Formula & Space group & System & Functional & Remark & log10 of the bromine solubility (atoms per host atom) at 100 °C & log10 of the bromine solubility (atoms per host atom) at 400 °C & log10 of the bromine solubility (atoms per host atom) at 800 °C \\
\hline
nickel monosilicide (NiSi) & Pnma & interstitial bromine, Br on the Si site with the host atom pushed off it, p(HBr) = p(H$_2$) = 1 bar, assuming no compound formation & RPBE on rescaled r2SCAN geometries & not checked against measurements; the small cell strains the interstitial, raising its energy & -83.2 & -48.5 & -32.3 \\